DFT results

We ran rev-vdW-DF2 on an ordered monolayer of the carboxylic acid C7HF5O2 (R-COOH → RCOO* + ½ H2, R = pentafluorophenyl) on bare W(110) surface (3.54 molecules per square nanometre, with 2 in the computational cell) (remark: a carboxylate has bent over, and binds through its carbon too) and found that its mean number of bonds to the surface is 4 per molecule, its mean bond length from the molecule's O to the surface's W is 2.14 Å and its mean bond length from the molecule's C to the surface's W is 2.53 Å.

When an ordered monolayer of the phosphonic acid C6H7O3P (R-PO(OH)2 → RPO3H* + ½ H2, R = phenyl) on bare Re(0001) surface (3.81 molecules per square nanometre, with 2 in the computational cell) is calculated with rev-vdW-DF2, the mean number of bonds to the surface is 3 per molecule and the mean bond length from the molecule's O to the surface's Re is 2.29 Å.

When an ordered monolayer of the phosphonic acid C2H7O3P (R-PO(OH)2 → RPO3H* + ½ H2, R = ethyl) on bare Ni(111) surface (3.21 molecules per square nanometre, with 1 in the computational cell) is calculated with rev-vdW-DF2, the mean number of bonds to the surface is 2 per molecule and the mean bond length from the molecule's O to the surface's Ni is 1.98 Å.

When an ordered monolayer of the phosphonic acid C6H7O3P (R-PO(OH)2 → RPO3H* + H*, R = phenyl, H* on a surface anion) on uncoated rutile-phase SnO2(110) (3.11 molecules per square nanometre, with 2 in the computational cell) is calculated with rev-vdW-DF2 (remark: sensitive to the slab's thickness; a proton has passed between the heads, so the equation gives their average form), the mean number of bonds to the surface is 1.5 per molecule and the mean bond length from the molecule's O to the surface's Sn is 2.10 Å.